First-principles data

r2SCAN meta-GGA gives AlCr<sub>3</sub>C<sub>2</sub> (P-6m2) a shear modulus of 105 GPa and a Young's modulus of 256 GPa.
r2SCAN meta-GGA predicts that ThGe (Pnma) has a shear modulus of 38 GPa and a Young's modulus of 100 GPa.
r2SCAN meta-GGA gives Ni2MnGa (I4/mmm) a shear modulus of 69 GPa and a Young's modulus of 183 GPa.
r2SCAN meta-GGA gives V<sub>2</sub>SiO<sub>4</sub> (Fd-3m) a shear modulus of 105 GPa and a Young's modulus of 270 GPa.
r2SCAN meta-GGA gives α-diplatinum silicide a shear modulus of 75 GPa and a Young's modulus of 203 GPa.
r²SCAN+U predicts that copper(II) molybdate-III (P-1) has a shear modulus of 54 GPa and a Young's modulus of 139 GPa.
r2SCAN meta-GGA gives AlCu<sub>5</sub>Pd<sub>2</sub> (Pbam) a shear modulus of 65 GPa and a Young's modulus of 172 GPa.
r²SCAN+U gives Cr<sub>3</sub>LiO<sub>8</sub> (Pnnm) a shear modulus of 45 GPa and a Young's modulus of 107 GPa.
r2SCAN meta-GGA predicts that Nd2Nb3Si4 (P21/c) has a shear modulus of 92 GPa and a Young's modulus of 225 GPa.
r2SCAN meta-GGA gives GeMoO<sub>2</sub> (P-1) a shear modulus of 49 GPa and a Young's modulus of 129 GPa.
r²SCAN+rVV10 gives Mg2Ga2Se2S3 (P-3m1) a shear modulus of 25 GPa and a Young's modulus of 62 GPa.
r2SCAN meta-GGA predicts that GaBe<sub>2</sub>CuTe<sub>4</sub> (I-42m) has a shear modulus of 34 GPa and a Young's modulus of 86 GPa.
r2SCAN meta-GGA predicts that Ta<sub>3</sub>HfN<sub>6</sub> (P2<sub>1</sub>/m) has a shear modulus of 178 GPa and a Young's modulus of 452 GPa.
r2SCAN meta-GGA predicts that Co2AlB2 (Cmmm) has a shear modulus of 118 GPa and a Young's modulus of 302 GPa.
r²SCAN+U predicts that LuCo<sub>8</sub>O<sub>16</sub>P<sub>3</sub>F<sub>4</sub> (P1) has a shear modulus of 30 GPa and a Young's modulus of 83 GPa.
r2SCAN meta-GGA gives MnZr<sub>8</sub>Hf<sub>2</sub>Sb<sub>5</sub> (I422) a shear modulus of 57 GPa and a Young's modulus of 148 GPa.